## RbCaZnCl5 (C2/c)
r²SCAN+rVV10 results
electron effective mass for density of states calculations: 0.49 mₑ
effective density of states in the conduction band at 300 K: 8.5e+18 cm⁻³
energy separation to the next conduction band: 0.90 eV
hole effective mass m_h*: 4.8 mₑ
hole DOS effective mass: 4.8 mₑ
N_V (300 K): 2.6e+20 cm⁻³

## MgGaAlO4 (P4122)
r2SCAN results
electron effective mass for density of states calculations: 0.36 mₑ
effective density of states in the conduction band at 300 K: 5.4e+18 cm⁻³
energy separation to the next conduction band: 2.13 eV
hole effective mass m_h*: 2.7 mₑ
hole DOS effective mass: 3.6 mₑ
N_V (300 K): 1.7e+20 cm⁻³

## NiScLiSi (F-43m)
r2SCAN results
electron effective mass for density of states calculations: 3.9 mₑ
effective density of states in the conduction band at 300 K: 1.9e+20 cm⁻³
energy separation to the next conduction band: 1.45 eV
hole effective mass m_h*: 0.45 mₑ
hole DOS effective mass: 2.4 mₑ
N_V (300 K): 9.6e+19 cm⁻³

## AlLi2NaF6 (R3)
r2SCAN results
electron effective mass for density of states calculations: 0.63 mₑ
effective density of states in the conduction band at 300 K: 1.3e+19 cm⁻³
energy separation to the next conduction band: 4.25 eV
hole effective mass m_h*: 30 mₑ
hole DOS effective mass: 42 mₑ
N_V (300 K): 6.7e+21 cm⁻³